DFT results

We ran DFT-PBEsol on ZnTiN<sub>2</sub> in P3m1, No. 156 and found that its harmonic average of the effective mass of holes over crystal directions is 0.405 m_e, its G<sub>H</sub> is 58.01 GPa, its VRH-averaged elastic modulus E is 159.6 GPa, its C11 is 304.8 GPa and its C12 is 215.5 GPa.
When In<sub>2</sub>NbVO<sub>8</sub> in P2, No. 3 (in the In<sub>2</sub>TaNbO<sub>8</sub> lattice) is calculated with DFT-PBEsol (remark: doubtful), the harmonic average of the effective mass of holes over crystal directions is 1.371 m_e.
When ordered MnClBr<sub>0.5</sub>I<sub>0.5</sub> in R3m, No. 160 (uniaxial strain ∥ [0001]: +0.5%) is calculated with rev-vdW-DF2, the harmonic average of the effective mass of holes over crystal directions is 0.665 m_e, the maximum local spin moment is 4.430 μB, the E<sub>strain</sub> is -0.013 meV atom⁻¹ and the uniaxial stress (+ tensile, − compressive) is 0.105 GPa.
When ordered SrZr<sub>0.5</sub>Hf<sub>0.5</sub>O<sub>3</sub> in Fm-3m, No. 225 (in the Sr<sub>2</sub>ZrTiO<sub>6</sub> lattice) is calculated with DFT-HSE06 (remark: doubtful), the harmonic average of the effective mass of holes over crystal directions is 1.170 m_e.
When Zn2CrAl3O8 in R-3m is calculated with MS-B86bl (remark: doubtful), the harmonic average of the effective mass of holes over crystal directions is 4.721 m_e.
When Cd5HgS4Se2 in P3m1 is calculated with DFT-PBEsol (remark: doubtful: the gap is so narrow that the bands may be inverted), the harmonic average of the effective mass of holes over crystal directions is 0.150 m_e.
When monoclinic Cu<sub>2</sub>SiS<sub>3</sub> (under 5 GPa pressure) is calculated with DFT-PBEsol, the harmonic average of the effective mass of holes over crystal directions is 0.547 m_e.
We ran AK13 on ordered K<sub>0.5</sub>Li<sub>0.5</sub>NbSe<sub>3</sub> in R3, No. 146 and found that its harmonic average of the effective mass of holes over crystal directions is 0.606 m_e.
When KAlTe<sub>2</sub> in P4<sub>2</sub>/m, No. 84 (+1.5% equibiaxial strain in (001)) is calculated with DFT-r2SCAN, the harmonic average of the effective mass of holes over crystal directions is 0.965 m_e, the E<sub>strain</sub> is 0.760 meV atom⁻¹ and the ⟨σ<sub>∥</sub>⟩ (tension positive) is 0.178 GPa.
When P<sub>4</sub>SeO<sub>7</sub> in P-1, No. 2 (under 6 GPa pressure) is calculated with TASK, the harmonic average of the effective mass of holes over crystal directions is 1.528 m_e.
We ran TASK on K2NiF4-type Ca<sub>2</sub>GeO<sub>4</sub> and found that its harmonic average of the effective mass of holes over crystal directions is 1.362 m_e and its optical transition energy (median) is 11.54 eV.
We ran DFT-PBEsol on CdB2O4 in Cccm (remark: doubtful) and found that its harmonic average of the effective mass of holes over crystal directions is 1.709 m_e.
When GaS in Pnnm, No. 58 is calculated with DFT-PBEsol, the harmonic average of the effective mass of holes over crystal directions is 0.647 m_e, the G<sub>H</sub> is 23.80 GPa and the VRH-averaged elastic modulus E is 56.25 GPa.
When Al<sub>7</sub>P<sub>4</sub>Sb<sub>3</sub> in R3m, No. 160 is calculated with rev-vdW-DF2, the harmonic average of the effective mass of holes over crystal directions is 0.322 m_e.
When chalcopyrite AgAlS<sub>2</sub> (+4.5% [110]/[001] shear strain) is calculated with GLLB-SC (remark: doubtful), the harmonic average of the effective mass of holes over crystal directions is 0.956 m_e.
When CdCr<sub>2</sub>S<sub>4</sub> thiospinel is calculated with DFT-PBEsol (remark: doubtful: the gap is so narrow that the bands may be inverted), the harmonic average of the effective mass of holes over crystal directions is 1.606 m_e.
We ran DFT-HSE06 on PbCO3 in Pmmn (on the lattice of BaCO3) (remark: doubtful) and found that its harmonic average of the effective mass of holes over crystal directions is 2.800 m_e.
We ran DFT-r2SCAN on BaBiSe2F in P4/nmm and found that its harmonic average of the effective mass of holes over crystal directions is 0.316 m_e and its optical transition energy (median) is 2.147 eV.
We ran HISS on CaTiBr5 in C2/c and found that its harmonic average of the effective mass of holes over crystal directions is 1.862 m_e and its maximum local spin moment is 0.920 μB.
We ran LAK on R-Nb<sub>2</sub>O<sub>5</sub> and found that its harmonic average of the effective mass of holes over crystal directions is 1.944 m_e.
When NaLiZnTe<sub>2</sub> in P3m1, No. 156 is calculated with TASK, the harmonic average of the effective mass of holes over crystal directions is 0.582 m_e.
When FeC<sub>4</sub>O<sub>4</sub> in Ibam, No. 72 (in the RuC<sub>4</sub>O<sub>4</sub> lattice) is calculated with r²SCAN+rVV10, the harmonic average of the effective mass of holes over crystal directions is 3.133 m_e.
We ran DFT-r2SCAN on Sr<sub>2</sub>Bi<sub>2</sub>O<sub>2</sub>Se<sub>3</sub> in C2/m, No. 12 (+1.5% equibiaxial strain in (001)) (remark: doubtful) and found that its harmonic average of the effective mass of holes over crystal directions is 0.475 m_e.
When C<sub>6</sub>H<sub>4</sub>N<sub>2</sub>O<sub>4</sub> in P2<sub>1</sub>/c, No. 14 (under 4.5 GPa pressure) is calculated with SCAN+rVV10 (remark: doubtful), the harmonic average of the effective mass of holes over crystal directions is 2.422 m_e.
When C40H24S2 in P-1 (at 2 GPa) is calculated with SCC-DFTB+LJ (tight binding) (remark: doubtful), the harmonic average of the effective mass of holes over crystal directions is 3.687 m_e.
We ran DFT-PBEsol on Pb<sub>7</sub>S<sub>5</sub>Se<sub>2</sub> in C2/m, No. 12 (+3% (001) biaxial strain, out-of-plane dimension fixed) (remark: doubtful: the gap is so narrow that the bands may be inverted) and found that its harmonic average of the effective mass of holes over crystal directions is 0.135 m_e.
When Ti<sub>2</sub>Si<sub>5</sub>C<sub>7</sub> in R3m, No. 160 (-2.25% (0001) biaxial strain, out-of-plane dimension fixed) is calculated with DFT-PBEsol, the harmonic average of the effective mass of holes over crystal directions is 0.883 m_e, the E<sub>strain</sub> is 19.01 meV atom⁻¹ and the ⟨σ<sub>∥</sub>⟩ (tension positive) is -12.74 GPa.
When ordered MgCu<sub>2</sub>Si<sub>0.5</sub>Ge<sub>0.5</sub>S<sub>3</sub>Se in Cm, No. 8 is calculated with OFR2, the harmonic average of the effective mass of holes over crystal directions is 0.525 m_e.
We ran DFT-HSE06 on RbKSrCr<sub>2</sub>O<sub>8</sub> in R3m, No. 160 (+4.5% (0001) biaxial strain, out-of-plane dimension fixed) (remark: doubtful) and found that its harmonic average of the effective mass of holes over crystal directions is 3.635 m_e.
When NaC<sub>9</sub>H<sub>7</sub>O<sub>7</sub> in P-1, No. 2 (uniaxial strain ∥ [001]: -1%) is calculated with DFT-PBEsol (remark: doubtful), the harmonic average of the effective mass of holes over crystal directions is 2.619 m_e.
We ran DFT (LDA) on Sr<sub>2</sub>HfPtO<sub>6</sub> in Fm-3m, No. 225 (remark: doubtful) and found that its harmonic average of the effective mass of holes over crystal directions is 1.586 m_e.
We ran DFT-PBEsol on Ga<sub>2</sub>CS in P-4m2, No. 115 and found that its harmonic average of the effective mass of holes over crystal directions is 0.315 m_e, its G<sub>H</sub> is 66.36 GPa, its VRH-averaged elastic modulus E is 166.6 GPa, its C11 is 235.9 GPa and its C12 is 27.83 GPa.